Compound  System  Functional  Theoretical band gap E_g [eV]
cubic TiC  +1.5% (001) biaxial strain  PW91  0.00